| compound | symmetry | case | theory | calculated bandgap [eV] |
|---|---|---|---|---|
| Ruddlesden-Popper Sr2HfO4 | I4/mmm | at 4 GPa | HSE06@PBE | 5.5 |